Computed values

Task: estimate the GGA-PBEsol result for a neutral Sn-on-Ag antisite defect in SnAg4La (space group F-43m, cubic) (24-atom cell).
Answer: density of states within about 0.4 eV of the Fermi level 0.500 states/eV per atom

Q: What does vdW-DF2 give for Rh incorporated on the Ir sublattice in Ir2MnHf (space group Fm-3m, cubic) (1 in 16)?
A: The density of states within about 0.4 eV of the Fermi level is 0.505 states/eV per atom, the spin polarisation near the Fermi level is -23.17 %, the net spin moment of the cell is 38.5 μB and the largest spin moment on one atom is 3.731 μB.

Task: estimate the optPBE-vdW result for InAg2AuLa4 (space group R-3m, rhombohedral).
Answer: density of states within about 0.4 eV of the Fermi level 0.993 states/eV per atom

Q: What does optB88-vdW give for Nb incorporated on the Ta sublattice in C15 Laves phase V2Ta (1 in 8)?
A: The density of states within about 0.4 eV of the Fermi level is 1.318 states/eV per atom.